DFT results

1. amorphous phase of In-Ga-Zn-O with 1:4:1 cation stoichiometry, O atom (bonded to 4 Ga; 3.02 Å from the defect) at interstitial H (charge +1; as a hydroxyl; nearest metals Ga at 2.4 Å, Ga at 2.5 Å, Ga at 2.6 Å, Ga at 2.6 Å and In at 2.7 Å): r²SCAN (remark: not checked against measurements; a learned potential made the glass; without the cell's charged background, about 0.2 eV higher per unit of positive charge; with the core hole its sign may differ) initial-state O 1s binding-energy shift (relative to its element's mean in the defect-free film) 0.28 eV, initial-state O 1s binding-energy shift (relative to the same atom without the defect) 0.17 eV
2. clean Mo(110) surface, reaction Mo(NtBu)2(NMe2)2 → Mo(NtBu)2(NMe2)* + NMe2* (Mo(NtBu)2(NMe2)2 = bis(tert-butylimido)bis(dimethylamido)molybdenum) at a full inhibitor layer of butanethiol (bound by BuSH → C4H9S* + ½ H2; 5.9 per nm²), less one molecule per cell,, cell footprint 1.54 nm²: r²SCAN+rVV10 (remark: not checked against measurements; a structure isn't fully relaxed; a surface atom is drawn up, over an unknown barrier; from a constrained structure, not a true saddle; its electronic state is in doubt) transition-state energy (relative to the separated reactants) 5.27 eV, activation barrier (from the adsorbed state) 5.98 eV, shift of the transition-state energy by the inhibitor (inhibited less uninhibited surface, each at its best site) 9.93 eV
3. SiH₂Cl₂ on unpassivated AlN(101̄0), non-dissociative adsorption, θ = 1.08 nm⁻²: ωB97M-V//r²SCAN+rVV10 (remark: not checked against measurements; at best metastable, as a reacted form is lower in r2SCAN+rVV10) adsorption energy (negative if bound) -0.98 eV
4. amorphous phase of In-Ga-Zn-O with 2:1:2 cation stoichiometry, In atom (bonded to 5 O at 2.07 to 2.26 Å), melt-quench model no. 2, without defects: r²SCAN (remark: such values missed their lab check, which had only other elements; a learned potential made the glass) quadrupole coupling C_Q of ¹¹⁵In -224 MHz, field-gradient asymmetry η 0.23
5. Ag1 Hf2 [I4/mmm]: PBEsol + Boltzmann transport with electron-phonon scattering (remark: the same calculation in r2SCAN missed its lab check on Hall coefficients for a constant mean free path) ordinary weak-field Hall coefficient at 295 K (negative if electron-like) (field along a) 8.68 ×10⁻¹⁰ m³/C, ordinary weak-field Hall coefficient at 295 K (negative if electron-like) (field along c) 3.27 ×10⁻¹⁰ m³/C, ordinary weak-field Hall coefficient at 295 K (negative if electron-like) (averaged over directions) 6.87 ×10⁻¹⁰ m³/C, phonon-limited Hall mobility at 295 K (from the means over directions) 37 cm²/(V s)
6. NH₃-promoted Si–N hydrolysis of the silicon nitride model cluster SiF₃-N(SiH₃)₂ in water, with 3 extra explicit water molecules and 1 M etchant, via an associative route: ωB97M-V/C-PCM//B3LYP-D4 (remark: this method missed its lab check) Gibbs energy of the reactant complex relative to the separated reactants (25 °C) 36.1 kJ/mol, Gibbs energy of the first intermediate relative to the separated reactants (adduct, 25 °C) 11.7 kJ/mol, Gibbs energy of the second intermediate relative to the separated reactants (adduct, 25 °C) -35.2 kJ/mol, Gibbs energy of the third transition state relative to the separated reactants (H transfer, 25 °C) 21.0 kJ/mol, Gibbs energy of the third intermediate relative to the separated reactants (adduct, 25 °C) 12.4 kJ/mol, Gibbs energy of the fourth transition state relative to the separated reactants (Si-N breaks and H transfer, 25 °C) 14.4 kJ/mol
7. HfO₂(1̄11) (monoclinic, clean surface), Ru atom (bonded to 10 C) of intact adsorbed Ru(EtCp)2, adsorbate coverage of 0.76 per nm²: PBEsol ΔSCF on r²SCAN+rVV10 geometries (remark: its lab check passed, but had no case like this; its calibration, in a metal, may not carry over; less sure for a transition metal in a compound) core-level Ru 3d5/2 binding energy (from the vacuum level of the adsorbate-free surface, calibrated to one measured line) 285.50 eV
8. Hf₀.₅Zr₀.₅O₂:Sc (Pca2₁, 12.5% cation-site substitution, 3.12% of O sites vacant for charge balance), σ = 0, Hf₁₄Zr₁₄Sc₄O₆₂ SQS (one configuration), homogeneous P reversal through P4_2/nmc: HSE06 on r²SCAN+rVV10 geometries (remark: not checked against measurements) switching barrier 24.2 meV per formula unit
9. alpha-quartz silica, magnesium-for-silicon substitution neighboring a carbon-for-oxygen substitution (Mg_Si–C_O), charge -1, spin 1/2, about C1 symmetry, nucleus: Si with 3 O at 1.63 to 1.65 Å and 1 C at 1.79 Å, 1.79 Å from the atom with the most spin: HSE net spin on the atom (in its Voronoi cell) 0.056 electrons, net s spin on the atom (in its PAW sphere) -0.005 electrons, net p spin on the atom (in its PAW sphere) 0.007 electrons, net d spin on the atom (in its PAW sphere) 0.018 electrons
10. Al₃Zr (zirconium trialuminide) [Pm3̄m], chlorine-for-zirconium substitution (Cl_Zr): PBEsol + defect scattering theory (remark: not checked against measurements) residual resistivity in the dilute limit 9.18 μΩ cm per at.%
11. H_O in low-density a-InGaZnO₄ (5.24 g/cm³), mean over 3 sites with 2 In and 2 Zn nearby: HSE (remark: a learned potential made the glass; not checked against measurements; the RPA puts such levels lower in energy; some of its traps are shallow in r2SCAN, and may ionise in a larger cell) transition level below conduction band (+1/-1) -0.18 eV, transition level below conduction band (+1/-1, after any downhill hop at each charge) -0.33 eV
12. gaseous TiCl2Br⁻, triplet, anion of: bromodichlorotitanium: PBE0-D3(BJ)//ωB97X-D3(BJ) (remark: the singlet is spin-contaminated, so the true gap is probably about twice this) electronic energy of the singlet relative to the triplet 0.30 eV
13. H-terminated Si(110) (one H per top Si atom) with 2.4 HF per nm² adsorbed, removal of one surface atom as SiF3(g), simulation cell with a 1.25 nm² cross-section parallel to the surface: RPBE//r²SCAN+rVV10 (remark: not checked against measurements; a rebuilt layer, which a real surface needn't reach; an upper bound) removal energy (at the easiest site found, with any ligands taken from the surface) 2.49 eV
14. conversion of aqueous [Ni(H₂O)₆]²⁺ to [Ni(CHN₄)(H₂O)₅]⁺ by uptake of CHN₄⁻ and loss of H₂O, ligand, in any protonation state: tetrazolate: PBE0-D3(BJ)/SMD//B3LYP-D4 with 12 explicit outer waters (remark: the same calculation in ωB97M-V/SMD missed its lab check; the method's mean absolute error on like measurements is 2.2 log units) log10 of the binding constant at 25 °C 3.5
15. decomposition of adsorbed BH₂N(C(CH₃)(NCH₃))(CH₃) to adsorbed N,N'-dimethylacetamidinate and adsorbed BH₂ over Cu(111), Me-amd: N,N'-dimethylacetamidinate: harmonic transition-state theory on RPBE//rev-vdW-DF2 (remark: the reactant is unbound in this method, so this means little) log10 of the forward rate constant in s⁻¹ (200 °C) 2.3, log10 of the forward rate constant in s⁻¹ (300 °C) 4.3, log10 of the forward rate constant in s⁻¹ (400 °C) 5.7
16. one He atom on free-standing pristine monolayer InSe: r²SCAN+rVV10 zero-point correction to the energy relative to the free gas (at the transition state for passing through) 0.075 eV
17. solid As4O6 (SMILES O1[As]2O[As]3O[As]1O[As](O2)O3), molecular crystal, space group Fd-3m, 2 formula units per primitive cell: rev-vdW-DF2 mean As-O bond length 1.835 Å, shortest intermolecular As-O contact 2.96 Å, shortest intermolecular O-O contact 2.96 Å, shortest intermolecular As-As contact 3.91 Å
18. gaseous BMeEt⁺, singlet, cation of: ethyl(methyl)boron: ωB97X-D3(BJ) B-C distance (center to ligand) 1.482 Å, C-B-C angle 179 degrees
19. amorphous phase of In-Ga-Zn-O with 3:1:2 cation stoichiometry, nearest metal to an H on metal at an O vacancy holding one H (charge +1): HSE06 ΔSCF on r²SCAN geometries (remark: not checked against measurements; a learned potential made the glass; some sites include a lasting rearrangement of the glass) scatter (1σ) of the core-level Zn 2p binding-energy shift (over 8 sites where that is Zn) 0.19 eV
20. clean anatase TiO₂(101), simulation cell with a 1.16 nm² cross-section parallel to the surface: HSE06//r²SCAN+rVV10 highest occupied level of the slab's upper half (relative to vacuum) -8.47 eV, lowest unoccupied level of the slab's upper half (relative to vacuum) -4.59 eV
21. Rh (rhodium) [Fm3̄m]: PBEsol + non-self-consistent spin-orbit coupling on rescaled r²SCAN geometries (remark: not checked against measurements) bulk ballistic conductance per area at 300 K (along [10-1]) 2.28 ×10¹⁵ S/m²
22. hydroxylated α-Al2O3(0001), with 15.3 bridging OH per nm², reaction O-H* + O-SiH3* → (O)2SiH2* + H2 (later ligand exchange; following O-H* + SiH3(NiPr2) → O-SiH3* + HNiPr2; the grafted Si is bonded to one O of the surface), 1.37 nm² cell: transition-state theory on RPBE//r²SCAN+rVV10 (remark: r2SCAN+rVV10 missed its lab check on barriers) log10 of the rate constant of crossing the barrier in s⁻¹ (100 °C) -5.2, log10 of the rate constant of crossing the barrier in s⁻¹ (200 °C) -1.5, log10 of the rate constant of crossing the barrier in s⁻¹ (300 °C) 0.9, log10 of the rate constant of crossing the barrier in s⁻¹ (400 °C) 2.6
23. aqueous-phase Si–O bond scission in the SiO₂ cluster model Si(OH)₃-OSiH₃ by HF in the presence of HCl, extra explicit H2O: 3, etchant: 1 mol/L, preassociated, mechanism: associative, path: alternative to lowest found: ωB97M-V/SMD//B3LYP-D4 (remark: this method missed its lab check) Gibbs energy barrier at 25 °C (largest rise from the reactants or any minimum reached first) 59.6 kJ/mol
24. gas-phase LuI homolysis to Lu and I: CCSD(T)//ωB97X-D3(BJ) (remark: not checked against measurements; includes a large, rough spin-orbit shift; an atom's spin-orbit lowering may be too small) bond dissociation energy at 0 K 4.01 eV
25. gaseous ZrClBr, name: bromochlorozirconium: CCSD(T)//ωB97X-D3(BJ) (remark: not a one-electron transition, so may not be a spectrum's first strong band) vertical ionization energy 7.55 eV
26. β-Ga2O3 [C2/m], Sn on Ga's site next to a vacancy of Ga, charge -2, on the Ga site with 4 O at 1.84 to 1.87 Å, atom: O with 3 Ga at 1.89 to 1.94 Å, 2.0 Å from the defect: HSE06 ΔSCF on r²SCAN geometries (remark: such values missed their lab check) core-level O 1s binding-energy shift (relative to the same site in the perfect crystal) -1.92 eV, core-level O 1s binding-energy shift (relative to the mean over O's sites in the perfect crystal) -1.82 eV
27. interfacial Bi in the Cu(111)/Si₃N₄(0001) coincidence interface (beta polymorph of Si₃N₄), 1 solute per 0.50 nm², 9:1 surface unit cell match, twist angle 0°, Si₃N₄ strain -0.3% and -0.3%: r²SCAN (remark: not checked against measurements; an idealized interface, with no sites tried inside the Si3N4) segregation energy from a substitutional site in bulk Cu (negative if bound) (most stable site) -0.95 eV
28. reaction TiBr₂* + H* → TiBr* + HBr* on Si-terminated C54-TiSi₂(111): harmonic transition-state theory on optB88-vdW//rev-vdW-DF2 (remark: the same calculation in rev-vdW-DF2 missed its lab check on barriers) log10 of the forward rate constant in s⁻¹ (200 °C, per site at unit coverages) -1.9, log10 of the forward rate constant in s⁻¹ (300 °C, per site at unit coverages) 0.7, log10 of the forward rate constant in s⁻¹ (400 °C, per site at unit coverages) 2.6, log10 of the backward rate constant in s⁻¹ (300 °C, per site at unit coverages) 11.6
29. clean W(110) surface, reaction Hf(NMe2)4 → C8H23HfN4* + H* (by C-H scission; Hf(NMe2)4 = tetrakis(dimethylamido)hafnium) at a full inhibitor layer of methanethiol (bound by MeSH → CH3S* + ½ H2; 8.1 per nm²), less one molecule per cell,, 1.48 nm² surface unit cell, gas-phase pressure of 10 Pa: transition-state theory on optB88-vdW//r²SCAN+rVV10 (remark: not checked against measurements; a product has no bond to the surface, and might desorb; an unconfirmed saddle; the reference layer relaxed to a lower form; with estimated vibrations) log10 of the reverse rate constant in s⁻¹ (250 °C) -5.2
30. antipolar orthorhombic (Pbca) Hf0.5Zr0.5O2 with Sn on 6.25% of the cation sites and uncompensated vacancies on 1.56% of the O sites, stress-free, one quasi-random Hf15Zr15Sn2O63 cell: LDA (remark: not checked against measurements) computed band gap (counting any defect levels) 2.41 eV
31. aqueous GeF₃-OSiH₃ + HCl reaction (Ge–O cleavage, SiGe oxide cluster model), microsolvated by 3 additional H2O, c(preassociated etchant) = 1 mol/L, associative path: ωB97M-V/SMD//B3LYP-D4 (remark: this method missed its lab check) Gibbs energy barrier at 25 °C (largest rise from the reactants or any minimum reached first) 38.5 kJ/mol, log10 of the Eyring rate per bond in s⁻¹ (25 °C, 1 mol/L of preassociated etchant) 6.1
32. bare Ru(0001), ordered monolayer of the phosphonic acid C2H7O3P (R-PO(OH)2 → RPO3H* + ½ H2, R = ethyl), 3.97 molecules per nm², 1 per cell: rev-vdW-DF2 mean number of bonds to the surface 3 per molecule, mean bond length from the molecule's O to the surface's Ru 2.25 Å